Within vdW-DF-cx, triclinic Hg2SnGeAs3P (space group P1) (remark: doubtful: it includes the strain energy of another functional's geometry) is found to have an alloy formation enthalpy from the I-4 parent compounds Hg2SnGeP4 and Hg2SnGeAs4 of 1.428 meV/atom. Within vdW-DF-cx, triclinic Hg2SnGeAsP3 (space group P1) (remark: doubtful: it includes the strain energy of another functional's geometry) is found to have an alloy formation enthalpy from the I-4 parent compounds Hg2SnGeP4 and Hg2SnGeAs4 of 2.280 meV/atom.